DFT results

## clean Si(001)-2x1, rebonded SB-stepped, reaction SiH3Cl(g) → SiH2Cl* + H* (dissociative adsorption) at two neighbouring rebonded atoms at a step's foot (bare Si and bare Si), 4.73 nm² simulation cell
HSE06-D3(BJ)//r2SCAN+rVV10 results
remark: not checked against measurements; a structure isn't fully relaxed; the steps were kept buckled, though a level form with spins is lower in some methods
reaction energy ΔE, separated reactants → product: -2.58 eV

## Mo(PF3)4* dissociation to Mo(PF3)3* + PF3* on Mo3Si(110)-Si
r2SCAN+rVV10//rev-vdW-DF2 results
remark: this method puts whole depositions too far uphill
ΔE_rxn (species adsorbed separately): -1.21 eV

## the reaction Ru(CH2CHCH2)2(cod)* → Ru(CH2CHCH2)(CH2CHCH)(cod)* + H* on Ru(0001), cod: 1,5-cyclooctadiene
r2SCAN+rVV10//rev-vdW-DF2 results
remark: this method puts whole depositions too far uphill
ΔE_rxn (species adsorbed separately): -2.92 eV

## the reaction CH3CH2CH2* → CH3CHCH2* + H* on Ni/Si-terminated NiSi(111)
rev-vdW-DF2 results
remark: not checked against measurements
ΔE_rxn (species adsorbed separately): -0.20 eV

## bare C54-TiSi2(001) slab, reaction RuCpEt(CO)2 → Ru(C5H5)(CO)2* + Et* (RuCpEt(CO)2 = dicarbonyl(cyclopentadienyl)(ethyl)ruthenium), 1.57 nm² periodic slab model
rev-vdW-DF2//r2SCAN+rVV10 results
remark: not checked against measurements; other bonds change too; the slab has a lower form
ΔEr for forming the adsorbed products from the non-interacting reactants, with the surface annealed: -3.15 eV

## Al–ligand bond cleavage on Al-terminated Al3Ta(110) (Al(CH3CH(CH2)CH3)Br* → AlBr* + CH3CH(CH2)CH3*)
RPBE//rev-vdW-DF2 results
remark: this method puts whole depositions too far uphill; the surface itself rearranges
ΔE_rxn (species adsorbed separately): 0.61 eV

## reaction N2* → 2 N* on N-terminated ε-TaN(10-11)
r2SCAN+rVV10//rev-vdW-DF2 results
remark: not checked against measurements
ΔE_rxn (species adsorbed separately): -1.34 eV

## elementary step C2H6* → C2H5* + H* at the Al/Sc-terminated (111) surface of Al3Sc
rev-vdW-DF2 results
remark: not checked against measurements
ΔE_rxn (species adsorbed separately): 0.09 eV

## the reaction MoO2(CH3C(O)CHC(CH2)O)(acac)* → MoO2(acac)* + CH3C(O)CHC(CH2)O* on Mo(321), acac: acetylacetonate
optB88-vdW//rev-vdW-DF2 results
remark: this method puts whole depositions too far uphill
ΔE_rxn (species adsorbed separately): -1.01 eV

## amorphous Si2N2O (1.7 NH2/nm², 3.4 OH/nm², 3.4 NH/nm²), reaction N-H* + MoF6 → N-MoF5* + HF, 1.18 nm² periodic slab model
r2SCAN+rVV10 results
remark: not checked against measurements; its edge-sharing tetrahedra may be unusually reactive; one patch of a glass that a learned potential made; other bonds change too; the slab has a lower form
reaction energy from the separated reactants to the separated products: 0.04 eV

## hydroxylated rutile SnO2(110) with 4.7 terminal OH and 4.7 bridging OH per nm², reaction O-H* + O-GaMe2* → (O)2GaMe* + CH4 (later ligand exchange; following O-H* + GaMe3 → O-GaMe2* + CH4; the grafted Ga is bonded to one O and one OH of the surface), 1.29 nm² simulation cell
RPBE//r2SCAN+rVV10 results
remark: not checked against measurements; other bonds change too; sensitive to the slab's thickness
ΔE to the non-interacting products (reaction energy): 0.06 eV
reaction energy, final state = products on the surface before desorption: 0.49 eV
desorption energy of the gaseous product: -0.43 eV

## dissociation of adsorbed H2 into 2 adsorbed H atoms on Rh(111) at an EtCp coverage of 2.5 nm⁻², periodic surface cell of 1.57 square nanometres
RPBE//rev-vdW-DF2 results
remark: not checked against measurements; an adsorbed state may be short-lived; it may split as it lands
ΔE_rxn (species adsorbed separately): -0.55 eV

## otherwise clean Ge(001)-2×1, reaction BH* → B* + H* (decomposition of an adsorbed fragment; the group's H moves to a surface Ge atom that is bonded to its site) bridging neighbouring atoms of two dimers in one row (Ge and Ge), 2.56 nm² cell
RPBE//r2SCAN+rVV10 results
remark: not checked against measurements; the surface rearranged as it relaxed
reaction energy to the product, at the best site found: 0.80 eV

## amorphous HfO2, reaction Hf-O + HBr → Hf-Br + H-O of one molecule with one Hf-O bond, at one 2.21 Å bond picked for a low transition state, with the attacked Hf bonded to 7 O, and the leaving O to 3 Hf at angles of 93° and 122° to the bond
PBE0-D3(BJ) on r2SCAN+rVV10 geometries results
remark: the same calculation in r2SCAN+rVV10 missed its lab check on reaction energies; a learned potential made the glass; other bonds change too; the search is unsure in glasses with a metal; the molecule splits at another bond first; the attacked bond doesn't fully break
energy change on reaction, starting from the free gas and the gas-free glass (negative when favoured): 1.08 eV

## a-Si3N4 slab terminated by NH2 (4.3 nm⁻²) and NH (4.3 nm⁻²), reaction N-H* + Ru(tmm)(CO)3 → N-Ru(CO)3(tmm·H)* (Ru(tmm)(CO)3 = tricarbonyl(trimethylenemethane)ruthenium) at a full inhibitor layer of 2,2,6,6-tetramethyl-3,5-heptanedione (enol) (bound by Hthd + NH2* → C11H19O2* + NH3; 1.7 per nm²), less one molecule per cell,, 1.16 nm² periodic slab model
optB88-vdW//r2SCAN+rVV10 results
remark: not checked against measurements; its edge-sharing tetrahedra may be unusually reactive; one patch of a glass that a learned potential made; the reference layer relaxed to a lower form; the slab has a lower form
reaction energy with the products still adsorbed, referenced to the separated reactants: -0.36 eV

## process Mo(NH2)F6(a) → Mo(HF)(NH)F5(a) on a β-Mo2N(001) slab terminated by Mo/N
RPBE//rev-vdW-DF2 results
remark: this method puts whole depositions too far uphill; a bond is so stretched that an adsorbate may be little more than its pieces
ΔE_rxn (species adsorbed separately): 0.59 eV